First-principles data

## Na2Se2O7 in Pnma
derived from DFT (r2SCAN) results
band gap of the r2SCAN run from which G0W0 starts: 4.13 eV

## orthorhombic perovskite calcium manganite, start: r²SCAN
DFT (r2SCAN) results
band gap of the r2SCAN run from which G0W0 starts: 1.36 eV

## ordered Sc1.5In1.5NOF10 in P-1, #2, start: r²SCAN
derived from DFT (r2SCAN) results
band gap of the r2SCAN run from which G0W0 starts: 2.98 eV

## BaAu2GeS4 in C222_1, #20, start: r²SCAN
derived from DFT (r2SCAN) results
band gap of the r2SCAN run from which G0W0 starts: 1.26 eV

## RbTlI2Br2 in C2/c
derived from DFT (r2SCAN) results
band gap of the r2SCAN run from which G0W0 starts: 1.71 eV

## Ba(VO)2F8·H2O in Fdd2, #43, start: r²SCAN
derived from DFT (r2SCAN) results
band gap of the r2SCAN run from which G0W0 starts: 2.95 eV

## Rb3AsSe4 in Pnma, #62, start: r²SCAN
derived from DFT (r2SCAN) results
band gap of the r2SCAN run from which G0W0 starts: 1.72 eV

## Na4MgIn2TiS8 in C2/m
derived from DFT (r2SCAN) results
band gap of the r2SCAN run from which G0W0 starts: 1.33 eV

## Al2WO6 in P-31m, #162
derived from DFT (r2SCAN) results
band gap of the r2SCAN run from which G0W0 starts: 2.81 eV

## germanium disulfide in I-42d, #122, start: r²SCAN
derived from DFT (r2SCAN) results
band gap of the r2SCAN run from which G0W0 starts: 3.01 eV

## Ba6In4NOF25 in Pm, #6, start: r²SCAN
derived from DFT (r2SCAN) results
band gap of the r2SCAN run from which G0W0 starts: 1.74 eV

## Lu2Cd(NO3)8 in I-4, start: r²SCAN
derived from DFT (r2SCAN) results
band gap of the r2SCAN run from which G0W0 starts: 4.01 eV

## (NH4)2Rb3Al4TaF22 in P1
derived from DFT (r2SCAN) results
band gap of the r2SCAN run from which G0W0 starts: 3.05 eV

## ordered Cs0.5Rb0.5Sc3In3NO2F20 in Pm, #6
derived from DFT (r2SCAN) results
band gap of the r2SCAN run from which G0W0 starts: 3.33 eV

## ordered Na0.5Li0.5TiHF6 in C2/c, #15
derived from DFT (r2SCAN) results
band gap of the r2SCAN run from which G0W0 starts: 5.20 eV

## RbSrSi2NH6F22 in P1, start: r²SCAN
derived from DFT (r2SCAN) results
band gap of the r2SCAN run from which G0W0 starts: 4.86 eV